Relaxed structures from a DFT study of Hf on C's site in SiC (P63mc)

They can include metastable forms and reference structures, such as a clean host or a free molecule. Learned potentials proposed many of the starting structures, and made any amorphous part.

A periodic cell (C47HfSi48, charge +4, net moment 2 μB), relaxed in DD-RSH-CAM with forces of up to 0.29 eV/Å left:
96
Lattice="0 0 10.0772 9.2335 5.3309 0 0 10.6619 0" pbc="T T T"
Si 0.022 5.344 0.002
Si 1.563 7.991 0.012
Si 3.102 10.671 0.002
Si 6.165 10.682 0.012
C 1.729 2.773 1.768
C 0.02 0.025 1.886
Si 0.225 1.905 1.93
C 0.023 5.328 1.892
C 6.192 5.35 1.929
C 3.114 5.357 1.889
C 1.546 8.008 1.899
C 7.728 7.998 1.886
C 4.566 8.051 1.87
C 3.089 10.68 1.892
C 6.172 10.659 1.899
C 4.659 13.342 1.89
C 7.718 13.253 1.87
Si 6.034 7.169 2.401
Si 7.688 14.965 2.401
Si 4.62 4.442 2.532
Si 1.576 4.491 2.511
Si 0.036 7.092 2.532
Si 3.068 7.115 2.531
Si 1.583 9.77 2.532
Si 4.623 9.81 2.532
Si 7.716 9.81 2.532
Si 3.14 12.443 2.511
Si 6.159 12.424 2.53
Hf 8.069 6.433 3.689
C 3.045 1.769 4.399
C 1.518 4.416 4.399
C 4.608 4.435 4.417
C 0.016 7.117 4.421
C 3.098 7.083 4.418
C 6.159 7.142 4.439
C 1.623 9.713 4.426
C 4.633 9.781 4.421
C 7.687 9.873 4.426
C 6.145 12.463 4.418
C 7.726 15.087 4.439
Si 1.503 2.643 5.029
Si 4.597 2.664 5.049
Si 3.07 5.312 5.049
Si 6.08 5.285 5.129
Si 0.024 5.356 5.058
Si 1.573 7.939 5.064
Si 4.583 8.022 5.069
Si 3.113 10.667 5.058
Si 6.125 10.716 5.064
Si 7.702 13.282 5.069
Si 7.541 8.284 5.275
Si 0.173 10.38 5.275
C 1.518 2.651 6.913
C 0.013 5.336 6.935
C 3.083 5.336 6.921
C 1.548 7.99 6.941
C 4.619 8 6.943
C 3.091 10.667 6.935
C 6.157 10.669 6.941
C 4.626 13.325 6.921
C 7.7 13.324 6.943
C 6.159 5.33 6.965
C 7.682 8.027 7.047
C 0.022 10.632 7.047
Si 3.1 3.564 7.519
Si 0.025 3.581 7.583
Si 1.553 6.217 7.574
Si 4.609 6.227 7.578
Si 7.694 6.216 7.581
Si 0.013 8.828 7.615
Si 3.077 8.891 7.568
Si 6.116 8.92 7.615
Si 7.702 11.542 7.569
Si 1.577 11.555 7.583
Si 4.624 11.56 7.574
Si 6.16 14.201 7.578
C 3.146 3.591 9.397
C 1.565 0.907 9.465
C 0.032 3.564 9.466
C 1.56 6.223 9.464
C 4.639 6.236 9.47
C 7.709 6.226 9.464
C 0.017 8.864 9.487
C 3.078 8.902 9.454
C 6.149 8.906 9.488
C 7.711 11.538 9.454
C 4.632 11.563 9.464
C 6.183 14.223 9.47
Si 1.637 2.72 9.957
Si 7.695 8.016 10.014
Si 0.019 10.649 10.014
Si 3.101 5.347 10.073
Si 6.17 5.337 10.066
Si 4.602 8.017 10.056
Si 4.644 13.336 10.073
Si 7.707 13.301 10.056

A periodic cell (C47HfSi48, charge +3, net moment 1 μB), relaxed in DD-RSH-CAM with forces of up to 0.20 eV/Å left:
96
Lattice="0 0 10.0772 9.2335 5.3309 0 0 10.6619 0" pbc="T T T"
Si 1.548 7.989 0.014
Si 6.154 10.673 0.014
C 1.762 2.794 1.729
C 0.017 0.027 1.889
C 0.016 5.326 1.889
C 6.185 5.348 1.925
C 3.115 5.363 1.881
C 1.539 8.005 1.902
C 4.562 8.046 1.873
C 7.727 7.998 1.888
C 3.081 10.679 1.888
C 6.163 10.657 1.902
C 4.663 13.343 1.881
C 7.71 13.256 1.873
Si 0.298 1.95 2.149
Si 6.045 7.175 2.402
Si 7.697 14.975 2.403
Si 4.618 4.443 2.529
Si 1.58 4.497 2.499
Si 0.025 7.089 2.53
Si 3.063 7.117 2.529
Si 1.564 9.774 2.533
Si 4.612 9.805 2.53
Si 7.708 9.795 2.533
Si 3.145 12.447 2.499
Si 6.156 12.422 2.529
Hf 8.052 6.426 3.704
C 3.033 1.764 4.385
C 1.506 4.41 4.386
C 4.59 4.427 4.415
C 3.077 7.08 4.418
C 6.124 7.13 4.45
C 1.595 9.714 4.43
C 4.613 9.775 4.419
C 7.672 9.851 4.429
C 9.232 12.436 4.42
C 6.131 12.451 4.417
C 7.697 15.066 4.45
Si 1.434 2.605 4.954
Si 4.58 2.654 5.04
Si 0.009 5.34 5.05
Si 3.05 5.305 5.04
Si 3.09 10.665 5.05
Si 6.065 5.278 5.122
Si 1.551 7.941 5.062
Si 4.567 8.015 5.071
Si 6.114 10.7 5.061
Si 7.686 13.276 5.071
Si 7.515 8.245 5.276
Si 0.126 10.384 5.275
C 1.49 2.637 6.874
C 3.065 5.329 6.913
C 1.529 7.984 6.941
C 4.601 7.994 6.948
C 3.073 10.661 6.93
C 6.14 10.659 6.941
C 9.231 10.658 6.93
C 4.609 13.317 6.912
C 7.685 13.314 6.948
C 6.141 5.322 6.964
C 7.656 8.02 7.055
C 0.001 10.616 7.055
Si 3.074 3.551 7.497
Si 0.007 3.566 7.574
Si 1.537 6.209 7.569
Si 4.594 6.218 7.575
Si 7.678 6.209 7.589
Si 3.059 8.886 7.567
Si 6.103 8.909 7.624
Si 1.554 11.549 7.574
Si 7.687 11.532 7.567
Si 4.607 11.552 7.569
Si 6.143 14.196 7.575
Si 9.229 14.157 7.624
C 3.129 3.583 9.375
C 1.555 0.903 9.455
C 0.021 3.56 9.455
C 1.548 6.22 9.46
C 4.627 6.234 9.466
C 7.699 6.222 9.47
C 0.006 8.867 9.495
C 3.066 8.896 9.454
C 6.143 8.898 9.495
C 7.699 11.534 9.454
C 4.622 11.557 9.46
C 6.173 14.217 9.467
Si 1.617 2.71 9.958
Si 7.7 8.006 10.045
Si 0.011 10.661 10.046
Si 4.629 2.672 10.061
Si 0.01 5.335 10.075
Si 3.09 5.338 10.061
Si 6.162 5.335 10.066
Si 4.594 8.014 10.06
Si 3.086 10.669 10.075
Si 7.699 13.299 10.06

A periodic cell (C47HfSi48, charge +2), relaxed in DD-RSH-CAM with forces of up to 0.23 eV/Å left:
96
Lattice="0 0 10.0772 9.2335 5.3309 0 0 10.6619 0" pbc="T T T"
Si 6.145 5.323 0.004
Si 4.595 7.995 0.019
Si 3.065 10.655 0.003
Si 4.617 13.326 0.019
C 9.222 15.737 1.73
C 1.518 2.634 1.9
C 4.603 2.659 1.905
C 3.126 5.347 1.88
C 6.153 5.318 1.892
C 1.536 7.951 1.883
C 4.609 7.989 1.904
C 7.691 7.965 1.899
C 3.057 10.649 1.891
C 9.221 10.629 1.925
C 6.082 10.68 1.88
C 7.675 13.282 1.883
Si 9.221 6.761 2.174
Si 1.628 4.495 2.436
Si 7.577 9.825 2.433
Si 4.628 4.426 2.535
Si 3.074 7.11 2.536
Si 6.125 7.081 2.544
Si 1.552 9.713 2.506
Si 4.578 9.758 2.535
Si 3.084 12.413 2.545
Si 6.134 12.442 2.538
Si 9.221 12.433 2.533
Si 7.656 15.044 2.508
Hf 9.215 8.45 3.747
C 4.603 4.44 4.424
C 7.699 4.5 4.392
C 3.024 7.123 4.422
C 6.016 7.084 4.434
C 1.514 9.834 4.391
C 4.604 9.77 4.425
C 7.645 9.792 4.449
C 3.193 12.416 4.434
C 6.188 12.455 4.426
C 9.22 12.477 4.418
C 1.562 4.46 4.452
Si 9.221 5.536 4.934
Si 6.134 5.321 5.048
Si 1.512 8.047 5.039
Si 3.078 10.653 5.048
Si 7.697 13.377 5.04
Si 3.093 5.354 5.072
Si 4.539 8.006 5.062
Si 6.114 10.686 5.074
Si 9.224 10.765 5.117
Si 4.672 13.339 5.062
Si 1.807 2.63 5.244
Si 7.398 7.961 5.251
C 4.616 2.683 6.946
C 6.145 5.338 6.933
C 9.222 5.4 6.876
C 1.529 8.014 6.915
C 4.594 8.014 6.946
C 3.065 10.67 6.933
C 7.681 13.345 6.916
C 3.073 5.35 6.952
C 6.137 10.68 6.954
C 9.222 10.679 6.963
C 1.577 2.69 7.051
C 7.632 8.02 7.056
Si 9.223 14.238 7.494
Si 1.535 0.887 7.576
Si 3.111 3.587 7.62
Si 6.154 3.565 7.571
Si 1.537 6.243 7.575
Si 4.615 6.239 7.57
Si 7.676 6.217 7.577
Si 3.058 8.897 7.571
Si 6.1 8.918 7.623
Si 9.223 8.897 7.581
Si 4.597 11.57 7.57
Si 7.675 11.573 7.575
C 9.224 14.165 9.375
C 3.088 3.562 9.498
C 6.15 3.551 9.464
C 1.534 6.209 9.469
C 4.621 6.227 9.459
C 7.688 6.203 9.461
C 3.063 8.882 9.463
C 6.125 8.894 9.499
C 9.223 8.881 9.472
C 1.526 11.535 9.46
C 7.679 11.54 9.469
C 4.593 11.559 9.459
Si 9.223 15.909 9.963
Si 1.535 2.659 10.06
Si 3.091 5.341 10.069
Si 1.526 7.987 10.064
Si 7.676 7.99 10.059
Si 6.12 10.673 10.069
Si 9.222 10.655 10.074
Si 7.685 13.318 10.064

A periodic cell (C47HfSi48, charge +1, net moment 1 μB), relaxed in DD-RSH-CAM with forces of up to 0.20 eV/Å left:
96
Lattice="0 0 10.0772 9.2335 5.3309 0 0 10.6619 0" pbc="T T T"
Si 0.011 5.334 0.004
Si 6.173 5.341 0.004
Si 1.549 7.99 0.02
Si 3.086 10.67 0.004
Si 6.155 10.674 0.02
C 1.754 2.79 1.729
C 0.017 5.33 1.891
C 3.118 5.357 1.883
C 6.197 5.355 1.928
C 1.548 7.999 1.906
C 4.569 8.043 1.871
C 7.718 8.022 1.889
C 0.033 10.669 1.89
C 3.086 10.677 1.891
C 6.162 10.669 1.906
C 4.66 13.348 1.883
C 7.711 13.263 1.871
Si 0.272 1.934 2.121
Si 1.577 4.49 2.509
Si 4.632 4.452 2.536
Si 0.026 7.094 2.536
Si 3.072 7.113 2.538
Si 6.055 7.18 2.461
Si 1.568 9.77 2.548
Si 4.617 9.804 2.536
Si 7.706 9.801 2.548
Si 3.138 12.448 2.509
Si 6.157 12.432 2.538
Si 7.706 14.982 2.462
Hf 8.128 6.471 3.751
C 3.021 1.767 4.391
C 1.502 4.397 4.391
C 4.602 4.434 4.42
C 0.004 7.109 4.425
C 3.085 7.068 4.425
C 6.11 7.136 4.427
C 1.618 9.68 4.442
C 4.62 9.777 4.425
C 7.653 9.889 4.442
C 6.125 12.466 4.425
C 7.695 15.052 4.427
Si 1.33 2.545 4.91
Si 4.571 2.662 5.033
Si 0.008 5.342 5.042
Si 3.052 5.293 5.033
Si 3.092 10.663 5.042
Si 6.108 5.303 5.106
Si 1.564 7.937 5.059
Si 4.593 8.005 5.061
Si 6.117 10.713 5.059
Si 7.69 13.303 5.061
Si 7.603 8.231 5.258
Si 0.157 10.467 5.256
C 1.479 2.631 6.872
C 4.609 2.66 6.912
C 0.002 5.329 6.931
C 3.069 5.326 6.912
C 1.537 7.978 6.944
C 4.602 7.999 6.947
C 3.078 10.664 6.931
C 6.139 10.669 6.944
C 7.69 13.313 6.947
C 6.154 5.33 6.959
C 7.647 8.045 7.069
C 0.019 10.596 7.068
Si 3.062 3.544 7.486
Si 0.004 3.566 7.577
Si 1.541 6.208 7.567
Si 4.604 6.22 7.567
Si 7.699 6.221 7.562
Si 0.003 8.827 7.622
Si 3.063 8.887 7.566
Si 6.107 8.916 7.622
Si 1.551 11.547 7.576
Si 7.69 11.536 7.566
Si 4.609 11.557 7.567
Si 6.15 14.204 7.567
C 3.129 3.583 9.37
C 1.559 0.904 9.46
C 0.024 3.563 9.46
C 1.552 6.219 9.463
C 4.632 6.232 9.464
C 7.706 6.226 9.465
C 0.007 8.86 9.497
C 3.067 8.898 9.456
C 6.138 8.903 9.497
C 7.7 11.534 9.456
C 4.623 11.562 9.463
C 6.175 14.222 9.464
Si 1.619 2.711 9.966
Si 4.631 2.678 10.064
Si 3.095 5.337 10.064
Si 4.597 8.014 10.068
Si 7.698 8.011 10.06
Si 0.014 10.658 10.06
Si 7.7 13.302 10.068

A periodic cell (C47HfSi48), relaxed in DD-RSH-CAM with forces of up to 0.16 eV/Å left:
96
Lattice="0 0 10.0772 9.2335 5.3309 0 0 10.6619 0" pbc="T T T"
Si 1.551 2.663 0.017
Si 7.697 7.995 0.014
Si 0.009 10.65 0.015
C 1.55 2.662 1.903
C 0.008 5.326 1.875
C 3.095 5.332 1.87
C 6.164 5.326 1.876
C 1.548 7.98 1.871
C 4.614 7.996 1.872
C 7.697 7.994 1.898
C 0.007 10.652 1.899
C 3.085 10.657 1.876
C 6.154 10.663 1.871
C 4.635 13.327 1.87
C 7.701 13.311 1.871
Si 1.556 4.447 2.492
Si 4.625 4.438 2.505
Si 0.007 7.1 2.506
Si 3.084 7.103 2.507
Si 6.15 7.107 2.491
Si 1.548 9.755 2.491
Si 4.622 9.769 2.506
Si 7.692 9.776 2.491
Si 3.098 12.438 2.492
Si 6.163 12.433 2.507
Si 7.698 15.086 2.492
Si 0.002 1.77 2.689
C 4.623 4.437 4.403
C 1.595 4.574 4.377
C 0.007 7.105 4.405
C 3.085 7.107 4.398
C 6.023 7.068 4.376
C 1.643 9.668 4.377
C 4.626 9.767 4.406
C 7.665 9.903 4.377
C 3.227 12.407 4.378
C 6.165 12.431 4.398
C 7.603 14.994 4.376
Si 1.974 2.909 5.033
Si 0.013 5.336 5.032
Si 6.151 5.318 5.031
Si 3.128 5.378 5.035
Si 1.569 7.933 5.037
Si 4.561 8.003 5.037
Si 0.004 10.13 5.048
Si 3.095 10.656 5.033
Si 6.124 10.705 5.037
Si 4.691 13.333 5.036
Si 7.68 13.261 5.036
Si 7.237 8.257 5.052
Hf 9.231 7.096 5.478
C 1.592 2.687 6.94
C 0.008 5.334 6.918
C 3.096 5.337 6.923
C 6.153 5.319 6.918
C 1.553 7.975 6.925
C 4.607 7.994 6.925
C 7.655 8.015 6.945
C 0.005 10.603 6.945
C 3.093 10.653 6.918
C 6.152 10.671 6.924
C 4.639 13.325 6.924
C 7.696 13.306 6.925
Si 0.012 3.588 7.575
Si 3.111 3.563 7.554
Si 1.559 6.211 7.557
Si 4.621 6.225 7.558
Si 7.664 6.191 7.581
Si 0.008 8.848 7.555
Si 3.079 8.872 7.557
Si 6.136 8.896 7.554
Si 1.582 11.529 7.575
Si 7.693 11.543 7.558
Si 4.628 11.557 7.557
Si 6.171 14.202 7.558
C 3.096 3.555 9.449
C 1.551 6.207 9.445
C 4.631 6.222 9.445
C 0.01 8.868 9.448
C 3.079 8.882 9.445
C 6.154 8.887 9.448
C 7.701 11.538 9.445
C 4.62 11.552 9.445
C 6.173 14.212 9.445
C 0.009 3.544 9.455
C 7.708 6.217 9.457
C 1.543 11.549 9.455
Si 0.008 5.327 10.069
Si 3.095 5.327 10.067
Si 6.163 5.325 10.069
Si 1.544 7.983 10.067
Si 4.62 7.999 10.068
Si 3.086 10.657 10.069
Si 6.155 10.658 10.067
Si 4.629 13.329 10.067
Si 7.707 13.314 10.068

A periodic cell (C47HfSi48, charge -1, net moment 1 μB), relaxed in DD-RSH-CAM with forces of up to 0.27 eV/Å left:
96
Lattice="0 0 10.0772 9.2335 5.3309 0 0 10.6619 0" pbc="T T T"
Si 0.012 0.049 0.003
Si 0.006 5.334 0.005
Si 6.167 5.337 0.004
Si 1.542 7.993 0.024
Si 7.743 7.982 0.004
Si 3.084 10.665 0.004
Si 6.154 10.666 0.024
Si 0.162 1.87 1.722
C 1.73 2.775 1.774
C 0.002 5.319 1.896
C 3.101 5.348 1.885
C 6.183 5.346 1.924
C 1.543 7.984 1.909
C 4.558 8.03 1.876
C 7.641 8.042 1.915
C 0.015 10.592 1.913
C 3.07 10.669 1.895
C 6.147 10.672 1.909
C 4.644 13.338 1.885
C 7.695 13.26 1.876
Si 4.619 4.444 2.533
Si 1.562 4.457 2.519
Si 0.013 7.09 2.533
Si 3.067 7.102 2.534
Si 6.045 7.17 2.493
Si 4.608 9.793 2.533
Si 6.145 12.432 2.534
Si 3.103 12.45 2.519
Si 7.696 14.979 2.492
Si 1.55 9.751 2.561
Si 7.68 9.794 2.562
Hf 8.251 6.539 3.714
C 3.039 1.767 4.399
C 1.513 4.415 4.4
C 4.608 4.437 4.418
C 0.005 7.111 4.422
C 3.094 7.072 4.426
C 6.123 7.127 4.42
C 4.623 9.777 4.423
C 6.132 12.471 4.426
C 7.696 15.066 4.42
C 1.621 9.674 4.452
C 7.65 9.894 4.453
Si 1.3 2.529 4.886
Si 4.575 2.663 5.03
Si 0.011 5.343 5.038
Si 3.056 5.297 5.031
Si 3.094 10.665 5.037
Si 6.136 5.319 5.072
Si 1.567 7.938 5.06
Si 4.614 8.002 5.056
Si 6.12 10.716 5.061
Si 7.698 13.322 5.056
Si 7.6 8.218 5.261
Si 0.143 10.471 5.255
C 1.485 2.635 6.874
C 4.608 2.661 6.914
C 0.001 5.336 6.923
C 3.071 5.325 6.914
C 6.153 5.329 6.936
C 1.537 7.974 6.947
C 4.604 7.998 6.948
C 3.082 10.66 6.922
C 6.136 10.671 6.948
C 7.69 13.315 6.948
C 7.642 8.048 7.078
C 0.018 10.592 7.074
Si 3.055 3.541 7.496
Si 0.006 3.569 7.57
Si 1.54 6.206 7.57
Si 4.609 6.216 7.564
Si 7.694 6.219 7.558
Si 0.004 8.831 7.633
Si 3.064 8.886 7.567
Si 6.109 8.915 7.635
Si 1.555 11.548 7.569
Si 7.689 11.537 7.567
Si 4.606 11.557 7.57
Si 6.148 14.21 7.564
C 0.026 3.592 9.436
C 3.122 3.579 9.378
C 7.677 6.209 9.442
C 1.586 11.553 9.436
C 1.549 6.22 9.466
C 4.625 6.23 9.464
C 0.006 8.864 9.502
C 3.068 8.891 9.458
C 6.14 8.9 9.503
C 7.696 11.538 9.459
C 4.623 11.558 9.466
C 6.169 14.218 9.464
Si 1.593 2.696 9.992
Si 4.62 2.675 10.069
Si 3.088 5.329 10.069
Si 4.603 8.011 10.075
Si 7.701 13.309 10.074

A periodic cell (C47HfSi48, charge +1, net moment 1 μB), relaxed in DD-RSH-CAM:
96
Lattice="0 0 10.0772 9.2335 5.3309 0 0 10.6619 0" pbc="T T T"
Si 1.549 2.662 0.028
Si 7.699 7.994 0.029
Si 0.008 10.653 0.029
C 1.546 2.66 1.923
C 0.007 5.33 1.877
C 3.095 5.332 1.867
C 6.159 5.324 1.877
C 1.547 7.979 1.867
C 4.614 7.996 1.868
C 7.704 7.991 1.924
C 0.008 10.658 1.924
C 3.089 10.654 1.877
C 6.153 10.663 1.868
C 4.635 13.327 1.867
C 7.701 13.311 1.868
Si 4.621 4.436 2.504
Si 1.556 4.457 2.484
Si 0.006 7.104 2.504
Si 3.084 7.103 2.502
Si 6.14 7.102 2.487
Si 1.557 9.748 2.487
Si 4.624 9.767 2.505
Si 7.69 9.787 2.487
Si 3.108 12.432 2.484
Si 6.162 12.433 2.502
Si 7.689 15.08 2.487
Si 0.008 1.772 2.711
C 4.62 4.436 4.404
C 1.591 4.576 4.371
C 0.005 7.106 4.406
C 3.083 7.104 4.395
C 6.019 7.071 4.372
C 1.645 9.658 4.372
C 4.627 9.765 4.406
C 7.656 9.909 4.372
C 3.228 12.403 4.371
C 6.162 12.432 4.395
C 7.603 14.991 4.372
Si 1.95 2.894 4.945
Si 0.007 5.341 5.032
Si 6.148 5.317 5.031
Si 3.129 5.38 5.035
Si 1.569 7.928 5.036
Si 4.559 8.002 5.036
Si 7.294 8.226 4.959
Si 0.007 10.187 4.957
Si 3.098 10.648 5.032
Si 6.119 10.707 5.036
Si 4.693 13.333 5.035
Si 7.678 13.26 5.035
Hf 0.008 1.77 5.62
C 1.586 2.684 6.925
C 0.005 5.339 6.919
C 3.091 5.335 6.921
C 6.148 5.317 6.919
C 1.551 7.978 6.923
C 4.61 7.991 6.921
C 7.657 8.01 6.931
C 0.001 10.608 6.931
C 3.095 10.649 6.919
C 6.154 10.667 6.923
C 4.635 13.322 6.921
C 7.695 13.311 6.921
Si 0.008 3.611 7.604
Si 3.115 3.566 7.556
Si 1.556 6.215 7.559
Si 4.617 6.222 7.559
Si 7.644 6.18 7.609
Si 0.006 8.844 7.557
Si 3.082 8.868 7.559
Si 6.133 8.896 7.556
Si 1.601 11.514 7.604
Si 7.691 11.547 7.559
Si 4.63 11.553 7.559
Si 6.167 14.2 7.559
C 3.088 3.55 9.45
C 1.549 6.209 9.444
C 4.629 6.219 9.444
C 3.081 8.881 9.444
C 4.621 11.55 9.444
C 7.701 11.54 9.444
C 6.17 14.212 9.444
C 0.009 3.547 9.472
C 7.706 6.216 9.475
C 0.009 8.876 9.45
C 6.161 8.882 9.45
C 1.545 11.547 9.472
Si 0.007 5.336 10.073
Si 3.091 5.328 10.064
Si 6.155 5.321 10.074
Si 1.545 7.984 10.065
Si 4.619 7.996 10.066
Si 3.094 10.652 10.073
Si 6.156 10.659 10.065
Si 4.629 13.326 10.064
Si 7.703 13.316 10.066

A periodic cell (C47HfSi48, charge +4), relaxed in DD-RSH-CAM with forces of up to 0.23 eV/Å left:
96
Lattice="0 0 10.0772 9.2335 5.3309 0 0 10.6619 0" pbc="T T T"
Si 1.561 7.994 0.014
Si 6.167 10.679 0.014
C 1.778 2.802 1.731
C 0.021 0.036 1.877
C 0.028 5.325 1.89
C 3.129 5.37 1.882
C 6.198 5.353 1.926
C 1.546 8.012 1.904
C 7.738 7.995 1.876
C 4.565 8.056 1.87
C 3.088 10.686 1.89
C 6.175 10.656 1.903
C 7.722 13.248 1.871
C 4.678 13.348 1.882
Si 0.312 1.959 2.128
Si 6.048 7.184 2.366
Si 7.706 14.968 2.366
Si 4.628 4.447 2.529
Si 1.595 4.503 2.497
Si 0.038 7.088 2.529
Si 3.071 7.124 2.525
Si 1.567 9.783 2.524
Si 4.62 9.814 2.528
Si 7.719 9.79 2.523
Si 6.166 12.421 2.525
Si 3.159 12.455 2.497
Hf 8.053 6.421 3.66
C 3.056 1.774 4.385
C 1.528 4.424 4.386
C 4.61 4.436 4.415
C 0.01 7.105 4.419
C 3.088 7.1 4.413
C 1.579 9.764 4.427
C 4.62 9.781 4.418
C 7.708 9.81 4.427
C 6.153 12.446 4.413
C 6.154 7.135 4.454
C 7.717 15.083 4.453
Si 1.493 2.638 4.977
Si 4.6 2.661 5.044
Si 3.068 5.317 5.044
Si 0.029 5.34 5.056
Si 6.081 5.285 5.13
Si 1.553 7.95 5.066
Si 4.572 8.027 5.073
Si 3.101 10.68 5.056
Si 6.123 10.695 5.065
Si 7.7 13.27 5.073
Si 7.476 8.25 5.319
Si 0.109 10.34 5.321
C 1.509 2.646 6.881
C 0.012 5.332 6.931
C 3.08 5.338 6.913
C 1.541 7.994 6.94
C 4.616 8.001 6.947
C 3.087 10.668 6.931
C 6.156 10.661 6.939
C 4.626 13.322 6.913
C 7.7 13.32 6.947
C 6.154 5.327 6.967
C 7.675 8.019 7.07
C 0.011 10.628 7.071
Si 3.095 3.561 7.503
Si 0.027 3.576 7.579
Si 1.551 6.215 7.571
Si 4.606 6.224 7.577
Si 7.683 6.21 7.602
Si 0.009 8.823 7.635
Si 3.072 8.894 7.568
Si 6.109 8.919 7.634
Si 7.702 11.536 7.568
Si 1.574 11.559 7.579
Si 4.621 11.559 7.571
Si 6.157 14.2 7.578
C 3.145 3.59 9.378
C 1.569 0.911 9.457
C 0.037 3.565 9.457
C 1.561 6.226 9.461
C 4.64 6.24 9.467
C 7.71 6.226 9.473
C 0.018 8.871 9.498
C 3.077 8.903 9.454
C 6.156 8.903 9.497
C 7.712 11.537 9.454
C 4.636 11.562 9.461
C 6.187 14.221 9.467
Si 1.635 2.718 9.957
Si 7.713 8.011 10.034
Si 0.023 10.667 10.034
Si 0.024 5.339 10.075
Si 3.103 5.345 10.062
Si 6.173 5.338 10.06
Si 4.603 8.021 10.054
Si 3.099 10.675 10.075
Si 4.643 13.339 10.062
Si 7.711 13.299 10.054

A periodic cell (C47HfSi48, charge -2, net moment 2 μB), relaxed in DD-RSH-CAM with forces of up to 0.22 eV/Å left:
96
Lattice="0 0 10.0772 9.2335 5.3309 0 0 10.6619 0" pbc="T T T"
Si 0.015 0.053 0.011
Si 0.012 5.336 0.006
Si 1.552 7.994 0.025
Si 4.615 8.011 0.009
Si 7.75 7.98 0.01
Si 3.09 10.666 0.006
Si 6.161 10.671 0.025
Si 7.709 13.316 0.009
Si 0.172 1.874 1.744
C 1.747 2.782 1.768
C 0.008 5.327 1.896
C 6.146 5.322 1.875
C 3.099 5.354 1.882
C 1.558 7.985 1.908
C 4.592 8.019 1.889
C 7.651 8.04 1.913
C 0.019 10.6 1.913
C 3.081 10.666 1.895
C 6.158 10.681 1.907
C 4.649 13.33 1.882
C 7.705 13.292 1.89
Si 4.615 4.439 2.511
Si 1.567 4.462 2.52
Si 0.02 7.103 2.532
Si 3.087 7.107 2.534
Si 6.104 7.124 2.492
Si 4.625 9.79 2.532
Si 3.111 12.449 2.52
Si 6.162 12.444 2.535
Si 7.686 15.05 2.492
Si 1.556 9.754 2.553
Si 7.688 9.794 2.553
Hf 8.36 6.605 3.806
C 3.061 1.775 4.401
C 1.532 4.426 4.401
C 4.63 4.447 4.405
C 0.025 7.119 4.422
C 3.122 7.076 4.427
C 6.158 7.132 4.423
C 1.658 9.661 4.441
C 4.642 9.788 4.422
C 7.658 9.929 4.441
C 6.152 12.49 4.427
C 7.721 15.093 4.423
Si 1.315 2.535 4.903
Si 4.594 2.676 5.024
Si 3.078 5.304 5.024
Si 0.027 5.351 5.033
Si 3.111 10.672 5.033
Si 6.162 5.332 5.064
Si 1.591 7.937 5.058
Si 4.647 8.009 5.053
Si 6.133 10.734 5.058
Si 7.723 13.344 5.053
Si 7.564 8.276 5.279
Si 0.18 10.408 5.276
C 1.503 2.642 6.884
C 4.618 2.666 6.909
C 0.009 5.338 6.922
C 3.081 5.328 6.91
C 6.162 5.332 6.933
C 1.551 7.976 6.948
C 4.614 8.002 6.945
C 3.091 10.663 6.922
C 6.146 10.679 6.948
C 7.701 13.319 6.945
C 7.649 8.054 7.093
C 0.03 10.591 7.091
Si 3.068 3.546 7.498
Si 0.017 3.569 7.571
Si 1.552 6.208 7.568
Si 4.617 6.223 7.558
Si 7.706 6.223 7.559
Si 0.013 8.831 7.636
Si 3.078 8.887 7.568
Si 6.117 8.92 7.637
Si 7.699 11.545 7.568
Si 1.562 11.554 7.571
Si 4.615 11.563 7.568
Si 6.161 14.21 7.558
C 0.033 3.595 9.439
C 3.132 3.582 9.377
C 7.676 6.206 9.444
C 1.593 11.555 9.439
C 1.555 6.22 9.463
C 4.626 6.237 9.451
C 0.015 8.861 9.505
C 3.078 8.893 9.461
C 6.144 8.906 9.505
C 7.704 11.543 9.461
C 4.628 11.56 9.463
C 6.178 14.211 9.451
Si 1.597 2.697 9.995
Si 4.629 2.676 10.068
Si 3.096 5.333 10.068
Si 6.154 5.327 10.065
